GGA-PBEsol gives monoclinic ScVAlAs (Pm) ([100]–[010] shear strain: +1.12%) a density of states within about 0.2 eV of the Fermi level of 0.486 states/eV per atom, an energy relative to the unstrained cell of 0.374 meV/atom and a shear stress of 0.657 GPa.